DFT results

When Ta solute at the Σ3 (111)[1-10] STGB in fcc Rh (0.75 nm² per solute atom) is calculated with RPBE (remark: the same calculation in r2SCAN missed its lab check), the segregation energy from a substitutional site in bulk Rh (negative if bound) (most stable site) is -0.07 eV.